{"formula": "NiTe (nickel(II) telluride)", "sg": "R-3m, rhombohedral", "xc": "HSE06+D3(BJ)", "theoretical band gap [eV]": 0.00}
{"formula": "HfNb2Mo3", "sg": "Cmmm, orthorhombic", "xc": "DFT-LDA", "density of states within about 0.2 eV of the Fermi level [states/eV per atom]": 1.010}
{"formula": "BaSrSbF", "sg": "P4/nmm", "xc": "r²SCAN", "lowest optical phonon at the zone centre (negative if imaginary) [cm⁻¹]": 31.07, "mean electronic relative permittivity": 5.905, "long-wavelength refractive index (mean over directions)": 2.430}
{"formula": "Ag5Cu", "sg": "Pmmm, orthorhombic", "xc": "PET-MAD-S 1.6 (machine-learned potential)", "shear modulus (Hill average) [GPa]": 33.50, "Young's modulus (Hill average) [GPa]": 89.78, "Poisson's ratio (Hill average)": 0.340, "longitudinal speed of sound in a polycrystal [km/s]": 3.694, "transverse speed of sound in a polycrystal [km/s]": 1.820, "elastic Debye temperature [K]": 239.0}